* (11-20) Co1 Cu1 Ir1 Rh1 surface in P3m1, 7.9 Å thick film: r²SCAN electronic DOS in a window of about ±0.2 eV centered on the Fermi energy 0.775 states/eV per atom, spin polarization ratio near the Fermi energy -17.97 %, maximum local spin moment 2.303 Bohr magnetons
* As2 K2 Pb1 Sn1 in P3m1: HSE06 formation energy from the elements -0.41 eV/atom
* Al2 Mg2 S3 Te2 in P-3m1, 2D sheet, layer count 2: SCAN+rVV10 computed band gap 2.60 eV
* (0 0 1) Te4 Zr5 surface in I4/m, 3.8 Å thick film: r2SCAN+SOC ionization energy 3.70 eV
* Sc6PAs5 in C2/m, (010) surface, 17.1 Å film: r2SCAN+D3(BJ) vacuum work function 4.33 eV
* FeIr3Ag2Rh10 in P4mm, middle pair: r²SCAN (remark: doubtful) total spin magnetic moment of the cell 5.95 Bohr magnetons
* Ga1 Mg4 Rh1 in I4/mcm, Cd dopant on a Ga site, on 1 of 4 sublattice sites: r²SCAN electronic DOS in a window of about ±0.4 eV centered on the Fermi energy 0.372 states/eV per atom
* O8 Pb3 Sr5 in Imm2: HSE06 computed band gap 2.14 eV
* F1 Ge1 Sr1 in C2/m: HSE06 volume per atom 21.0 Å3/atom
* (1 0 0) Ba1 Cu1 Ga3 surface in I4mm, 4.4 Å thick film: PBEsol electronic DOS in a window of about ±0.2 eV centered on the Fermi energy 0.737 states/eV per atom
* Cd1 Hg2 Te4 Zn1 in P-42m: HSE06 computed largest spacing between adjacent energy levels near the Fermi level 0.860 eV, computed HOMO-LUMO gap 0.860 eV
* Co5Te6 in R-3, (10-11) surface, 16.2 Å film: HSE06 computed band gap 0.00 eV